Computed values

Within LDA, t-phase Hf0.5Zr0.5O2 (space group P42/nmc) with 12.5 cation% La and 12.5 cation% Ta (zero stress, one Hf12Zr12La4Ta4O64 special quasirandom structure (SQS)) (remark: not checked against measurements; the tetragonal cell is distorted, and is tetragonal only on average; the atoms moved further after the cell was relaxed, which leaves some stress) is found to have a tr(ε_∞)/3 of 5.41.